First-principles data

## bare Ir(111) surface, Al atom (in CH3Al; bonded to C, and to 3 Ir of the surface) of reacted AlHMe2 (split into CH3Al (on Ir), H (on Ir) and CH3 (on Ir)), surface coverage 0.98 nm⁻²
PBEsol ΔSCF on r2SCAN+rVV10 geometries results
remark: not checked against measurements; other products may be lower
core-level Al 2p3/2 binding-energy shift (relative to Al bonded to H and 2 C in gaseous AlHMe2, after adding the adsorbate-free surface's work function): -1.74 eV

## bare, unpassivated (0001) surface of the α polymorph of Al<sub>2</sub>O<sub>3</sub>, surface Al atom (bonded to 3 O, and to N of the adsorbate; 0.3 Å above the adsorbate-free surface's top heavy atom; one of 3 alike) beside intact adsorbed Zr(NMe2)4, surface coverage 0.73 nm⁻²
PBEsol ΔSCF on r2SCAN+rVV10 geometries results
remark: its lab check passed, but had no case like this
core-level Al 2p3/2 binding-energy shift (relative to the substrate's own line): -0.54 eV

## bare CoSi2(111), ending in a Si-Co-Si trilayer, Al atom (in C4H10AlO; bonded to O and C, and to Co of the surface) of reacted AlMe2(OiPr) (split into C4H10AlO (on Co and Si) and CH3 (on Si)), coverage 0.91 per nm²
RPBE ΔSCF on r2SCAN+rVV10 geometries results
remark: not checked against measurements; other products may be lower
core-level Al 2p3/2 binding-energy shift (relative to Al bonded to O and 2 C in gaseous AlMe2(OiPr), after adding the adsorbate-free surface's work function): -0.99 eV

## pristine AlN(10-10), surface Al atom (bonded to 3 N, and to C of the adsorbate; 0.1 Å above the adsorbate-free surface's top heavy atom; one of 2 alike) beside reacted GaMe3 (split into CH3Ga (on Al and N) and 2 × CH3 (on Al)), surface coverage 1.08 nm⁻²
PBEsol ΔSCF on r2SCAN+rVV10 geometries results
remark: its lab check passed, but had no case like this; other products may be lower
core-level Al 2p3/2 binding-energy shift (relative to the substrate's own line): -0.04 eV

## bare Rh(111) surface, Al atom (bonded to C and Cl, and to 3 Rh of the surface) of intact adsorbed AlMe2Cl, surface coverage 1.01 nm⁻²
RPBE ΔSCF on r2SCAN+rVV10 geometries results
remark: not checked against measurements; partly dissociated, with a bond stretched by over 18%; at best metastable, as a reacted form is lower
core-level Al 2p3/2 binding-energy shift (relative to Al bonded to 2 C and Cl in gaseous AlMe2Cl, after adding the adsorbate-free surface's work function): -2.53 eV

## α-cristobalite SiO<sub>2</sub>(101) surface with 4.9 single silanol groups per nm², Al atom (bonded to 3 Cl, and to O of the surface) of intact adsorbed AlCl3, surface coverage 0.61 nm⁻²
PBEsol ΔSCF on r2SCAN+rVV10 geometries results
remark: not checked against measurements
core-level Al 2p3/2 binding-energy shift (relative to Al bonded to 3 Cl in gaseous AlCl3): -1.62 eV

## Mo(110) surface with a 1/2 ML (2×1) oxygen overlayer in threefold sites, Al atom (in C2H6Al; bonded to 2 C, and to 2 O of the surface) of reacted AlMe3 (split into C2H6Al (on O) and CH3 (on Mo)), surface coverage 0.89 nm⁻²
PBEsol ΔSCF on r2SCAN+rVV10 geometries results
remark: not checked against measurements; other products may be lower
core-level Al 2p3/2 binding-energy shift (relative to Al bonded to 3 C in gaseous AlMe3, after adding the adsorbate-free surface's work function): -1.08 eV

## pristine NiAl(110), surface Al atom (bonded to 6 Ni and 3 Al, and to Cl and P of the adsorbate; level with the adsorbate-free surface's top heavy atom) beside reacted PCl3 (split into P (on Al and Ni) and 3 × Cl (on Al and Ni)), surface coverage 1.08 nm⁻²
PBEsol ΔSCF on r2SCAN+rVV10 geometries results
remark: its lab check passed, but had no case like this; other products may be lower
core-level Al 2p3/2 binding-energy shift (relative to the substrate's own line): 0.67 eV

## bare RuAl(110), surface Al atom (bonded to 6 Ru and 4 Al, and to C of the adsorbate; level with the adsorbate-free surface's top heavy atom) beside reacted Pt(MeCp)Me3 (split into C8H12Pt (on Al and Ru), CH3 (on Al and Ru) and H (on Ru)), coverage 1.00 per nm²
r2SCAN ΔSCF on r2SCAN+rVV10 geometries results
remark: its lab check passed, but had no case like this; other products may be lower
core-level Al 2p3/2 binding-energy shift (relative to the substrate's own line): 0.60 eV
initial-state part of the Al 2p3/2 shift (relative to the substrate's own line): 0.69 eV
final-state (screening) part of the Al 2p3/2 shift (relative to the substrate's own line): -0.09 eV

## hydroxylated MgO(111), with 13.1 bridging OH per nm², Al atom (bonded to 2 C and Cl, and to O of the surface) of intact adsorbed AlMe2Cl, coverage 1.09 per nm²
PBEsol ΔSCF on r2SCAN+rVV10 geometries results
remark: not checked against measurements
core-level Al 2p3/2 binding-energy shift (relative to Al bonded to 2 C and Cl in gaseous AlMe2Cl): -3.98 eV

## bare Si(100) p(2×2) surface with tilted dimers, Al atom (in CH3AlCl; bonded to C and Cl, and to 2 Si of the surface) of reacted AlMe2Cl (split into CH3AlCl (on Si) and CH3 (on Si)), surface coverage 0.85 nm⁻²
r2SCAN ΔSCF on r2SCAN+rVV10 geometries results
remark: not checked against measurements; other products may be lower
core-level Al 2p3/2 binding-energy shift (relative to Al bonded to 2 C and Cl in gaseous AlMe2Cl): -2.58 eV
initial-state part of the Al 2p3/2 shift (relative to Al bonded to 2 C and Cl in gaseous AlMe2Cl): 0.16 eV
final-state (screening) part of the Al 2p3/2 shift (relative to Al bonded to 2 C and Cl in gaseous AlMe2Cl): -2.74 eV